Task: estimate the r²SCAN with spin–orbit coupling result for CuI₂Cl (P2₁/m).
Answer: valence spin splitting 0.00 meV, valence spin splitting coefficient α 0.00 eV Å, conduction spin splitting 0.00 meV and conduction spin splitting coefficient α 0.00 eV Å

Q: What does r²SCAN with spin–orbit coupling give for Na4BeH6 (Cc)?
A: The valence spin splitting is 0.00 meV and the conduction spin splitting is 1 meV.

Q: What does r²SCAN with spin–orbit coupling give for RbZn4Sb3O12 (R3)?
A: The valence spin splitting is 5 meV and the conduction spin splitting is 0.00 meV.

Q: What does r²SCAN with spin–orbit coupling give for SnCaSe₂ (R3̄m)?
A: The valence spin splitting is 0.00 meV, the valence spin splitting coefficient α is 0.00 eV Å, the conduction spin splitting is 0.00 meV and the conduction spin splitting coefficient α is 0.00 eV Å.

Task: estimate the r²SCAN with spin–orbit coupling result for C13H13BrO3 (Cc).
Answer: valence spin splitting 0.00 meV and conduction spin splitting 0.00 meV

Q: What does r²SCAN with spin–orbit coupling give for ordered Cs₁.₅Rb₀.₅MoS₄ (P3̄m1)?
A: The valence spin splitting is 0.00 meV, the valence spin splitting coefficient α is 0.00 eV Å, the conduction spin splitting is 0.00 meV and the conduction spin splitting coefficient α is 0.00 eV Å.

Q: What does r²SCAN with spin–orbit coupling give for magnesium monoxide (Ibam)?
A: The valence spin splitting is 0.00 meV, the valence spin splitting coefficient α is 0.00 eV Å, the conduction spin splitting is 0.00 meV and the conduction spin splitting coefficient α is 0.00 eV Å.

Task: estimate the r²SCAN with spin–orbit coupling result for Te2I (Pnma).
Answer: valence spin splitting 0.00 meV, valence spin splitting coefficient α 0.00 eV Å, conduction spin splitting 0.00 meV and conduction spin splitting coefficient α 0.00 eV Å

Q: What does r²SCAN with spin–orbit coupling give for LuGaO3 (P63cm)?
A: The valence spin splitting is 0.00 meV and the conduction spin splitting is 0.00 meV.

Task: estimate the r²SCAN with spin–orbit coupling result for Mg₂SCl₂ (P3̄m1).
Answer: valence spin splitting 0.00 meV, valence spin splitting coefficient α 0.00 eV Å, conduction spin splitting 0.00 meV and conduction spin splitting coefficient α 0.00 eV Å

Q: What does r²SCAN with spin–orbit coupling give for Ca4GeS5 (I4)?
A: The valence spin splitting is 0.00 meV and the conduction spin splitting is 0.00 meV.

Task: estimate the r²SCAN with spin–orbit coupling result for NbCsS₃ (P2₁/m).
Answer: valence spin splitting 0.00 meV, valence spin splitting coefficient α 0.00 eV Å, conduction spin splitting 0.00 meV and conduction spin splitting coefficient α 0.00 eV Å

Task: estimate the r²SCAN with spin–orbit coupling result for Sr₉H₁₄O₂ (P3̄).
Answer: valence spin splitting 0.00 meV, valence spin splitting coefficient α 0.00 eV Å, conduction spin splitting 0.00 meV and conduction spin splitting coefficient α 0.00 eV Å

Task: estimate the r²SCAN with spin–orbit coupling result for MgCs₃H₅ (I4/mcm).
Answer: valence spin splitting 0.00 meV, valence spin splitting coefficient α 0.00 eV Å, conduction spin splitting 0.00 meV and conduction spin splitting coefficient α 0.00 eV Å

Q: What does r²SCAN with spin–orbit coupling give for VLa₃CaO₈ (Cmcm)?
A: The valence spin splitting is 0.00 meV, the valence spin splitting coefficient α is 0.00 eV Å, the conduction spin splitting is 0.00 meV and the conduction spin splitting coefficient α is 0.00 eV Å.

Q: What does r²SCAN with spin–orbit coupling give for C₁₆H₁₄N₈S₂ (P2₁/c)?
A: The valence spin splitting is 0.00 meV, the valence spin splitting coefficient α is 0.00 eV Å, the conduction spin splitting is 0.00 meV and the conduction spin splitting coefficient α is 0.00 eV Å.

Task: estimate the r²SCAN with spin–orbit coupling result for C₁₂H₁₅N₅O₈ (P1̄).
Answer: valence spin splitting 0.00 meV, valence spin splitting coefficient α 0.00 eV Å, conduction spin splitting 0.00 meV and conduction spin splitting coefficient α 0.00 eV Å

Task: estimate the r²SCAN with spin–orbit coupling result for CrKS₃ (Immm).
Answer: valence spin splitting 0.00 meV, valence spin splitting coefficient α 0.00 eV Å, conduction spin splitting 0.00 meV and conduction spin splitting coefficient α 0.00 eV Å

Task: estimate the r²SCAN with spin–orbit coupling result for SrTe₃S₆ (Cmc2₁).
Answer: valence spin splitting 38 meV and conduction spin splitting 160 meV

Task: estimate the r²SCAN with spin–orbit coupling result for CsRbH2Cl4 (I422).
Answer: valence spin splitting 0.00 meV and conduction spin splitting 0.00 meV

Task: estimate the r²SCAN with spin–orbit coupling result for nitromagnesite (Mg(NO₃)₂·6H₂O).
Answer: valence spin splitting 0.00 meV, valence spin splitting coefficient α 0.00 eV Å, conduction spin splitting 0.00 meV and conduction spin splitting coefficient α 0.00 eV Å

Task: estimate the r²SCAN with spin–orbit coupling result for C₁₆H₁₅FN₂O₄ (P1̄).
Answer: valence spin splitting 0.00 meV, valence spin splitting coefficient α 0.00 eV Å, conduction spin splitting 0.00 meV and conduction spin splitting coefficient α 0.00 eV Å

Q: What does r²SCAN with spin–orbit coupling give for BaHfH6 (P2/c)?
A: The valence spin splitting is 0.00 meV, the valence spin splitting coefficient α is 0.00 eV Å, the conduction spin splitting is 0.00 meV and the conduction spin splitting coefficient α is 0.00 eV Å.

Task: estimate the r²SCAN with spin–orbit coupling result for C₅H₁₀N₇NaO₂ (P1̄).
Answer: valence spin splitting 0.00 meV, valence spin splitting coefficient α 0.00 eV Å, conduction spin splitting 0.00 meV and conduction spin splitting coefficient α 0.00 eV Å